Calculated properties

Experiment gives AlLaO3 (pseudocubic perovskite, R-3c) a density of 6.51 g/cm³ (single crystal, 298 K).
Q: What does r²SCAN give for AlLaO3 [P6_3/mmc]?
A: The theoretical density is 5.24 g/cm3, the E_hull (compound itself excluded from the hull) is 296 meV atom⁻¹ and the cohesive energy (E_coh) is 6.53 eV/atom.

Q: What does r2SCAN+rVV10 give for Ru2MgSe5 [Cmc2_1]?
A: The theoretical density is 6.82 g/cm3, the E_hull (compound itself excluded from the hull) is 267 meV atom⁻¹ and the cohesive energy (E_coh) is 4.10 eV/atom.

Task: estimate the r2SCAN+rVV10 result for LaTiSbS6 [P21/m] (no spin).
Answer: theoretical density 3.98 g/cm3 and cohesive energy (E_coh) 4.60 eV/atom

Task: estimate the r²SCAN result for CdMgO2 [I4_1/amd].
Answer: theoretical density 6.17 g/cm3, E_hull (compound itself excluded from the hull) 88 meV atom⁻¹ and cohesive energy (E_coh) 4.14 eV/atom

Task: estimate the r2SCAN+rVV10 result for CuSn3As5 [P1].
Answer: theoretical density 5.71 g/cm3, E_hull (compound itself excluded from the hull) 28 meV atom⁻¹, cohesive energy (E_coh) 3.37 eV/atom and total density of states (TDOS) at EF 0.05 per eV per atom

Task: estimate the r²SCAN result for Fe14W3Ta9 [R3m].
Answer: theoretical density 13.48 g/cm3, E_hull (compound itself excluded from the hull) 25 meV atom⁻¹, cohesive energy (E_coh) 6.25 eV/atom and total density of states (TDOS) at EF 0.74 per eV per atom

Task: estimate the r²SCAN result for TaSiN3 [C2/m].
Answer: theoretical density 7.73 g/cm3, E_hull (compound itself excluded from the hull) 144 meV atom⁻¹ and cohesive energy (E_coh) 6.53 eV/atom

Task: estimate the r²SCAN result for Mo3N4 [R-3m].
Answer: theoretical density 8.38 g/cm3, E_hull (compound itself excluded from the hull) 108 meV atom⁻¹, cohesive energy (E_coh) 5.60 eV/atom and total density of states (TDOS) at EF 0.24 per eV per atom

Task: estimate the r²SCAN result for SnFe2Ge [P-3m1].
Answer: theoretical density 7.21 g/cm3, E_hull (compound itself excluded from the hull) 87 meV atom⁻¹, cohesive energy (E_coh) 4.08 eV/atom and total density of states (TDOS) at EF 0.42 per eV per atom

Task: estimate the r²SCAN result for TiGaN2 [P3m1].
Answer: theoretical density 5.82 g/cm3, E_hull (compound itself excluded from the hull) 52 meV atom⁻¹, cohesive energy (E_coh) 5.52 eV/atom and total density of states (TDOS) at EF 0.22 per eV per atom

Task: estimate the r²SCAN result for Zr2B2N [R-3m].
Answer: theoretical density 6.57 g/cm3, E_hull (compound itself excluded from the hull) 51 meV atom⁻¹, cohesive energy (E_coh) 7.08 eV/atom and total density of states (TDOS) at EF 0.22 per eV per atom

Q: What does r²SCAN give for Co2ReW [Amm2]?
A: The theoretical density is 15.28 g/cm3, the E_hull (compound itself excluded from the hull) is 294 meV atom⁻¹, the cohesive energy (E_coh) is 5.95 eV/atom and the total density of states (TDOS) at EF is 0.78 per eV per atom.